Simulation summary

When an O atom (bonded to 3 Ga; 3.17 Å from the defect) at interstitial H (charge +1; as a hydroxyl; nearest metals Ga at 2.6 Å, Ga at 2.6 Å, In at 2.7 Å, Zn at 2.8 Å and Ga at 2.8 Å) in amorphous 2:3:1 indium-gallium-zinc oxide is calculated with DFT-r2SCAN (remark: such values missed their lab check; a learned potential made the glass; includes a lasting rearrangement of the glass), the electric quadrupole coupling constant C_Q of the O-17 nucleus is 5.48 MHz and the η (EFG) is 0.25.

When an O atom (neighbours Ga at 1.80 Å (which has 4 O), Zn at 1.96 Å (3 O), Ga at 2.07 Å (6 O); 2.69 Å from the defect) at an O vacancy holding two H (charge 0; as two H on metals; the missing O was bonded to 2 Ga and 1 Zn; nearest metals Ga at 1.7 Å, Zn at 2.6 Å, Ga at 2.6 Å, Ga at 3.1 Å and Ga at 3.1 Å) in amorphous 1:2:1 indium-gallium-zinc oxide is calculated with LAK on r2SCAN geometries (remark: such values missed their lab check; a learned potential made the glass; includes a lasting rearrangement of the glass), the electric quadrupole coupling constant C_Q of the O-17 nucleus is 5.11 MHz and the η (EFG) is 0.56.

We ran HSE06 on r2SCAN geometries on an O atom (bonded to 4 In; 3.59 Å from the defect) at an O vacancy holding two H (charge +2; as one H on metal and a hydroxyl; the missing O was bonded to 2 In and 1 Zn; nearest metals Zn at 1.9 Å, In at 2.3 Å, In at 2.5 Å, Zn at 2.7 Å and In at 3.4 Å) in amorphous ternary oxide containing indium and zinc in a mole ratio of 5 to 1 (remark: such values missed their lab check; a learned potential made the glass) and found that its electric quadrupole coupling constant C_Q of the O-17 nucleus is 3.78 MHz.

We ran HSE06 on r2SCAN geometries on an O atom (bonded to 3 Ga; 2.63 Å from the defect) at an O vacancy (charge +2; the missing O was bonded to 2 Ga and 1 Zn; nearest metals Ga at 2.0 Å, Ga at 2.4 Å, Zn at 2.9 Å, Ga at 3.0 Å and Zn at 3.7 Å) in amorphous ternary oxide containing gallium and zinc in a mole ratio of 2 to 1 (remark: such values missed their lab check; a learned potential made the glass; includes a lasting rearrangement of the glass) and found that its electric quadrupole coupling constant C_Q of the O-17 nucleus is 6.15 MHz.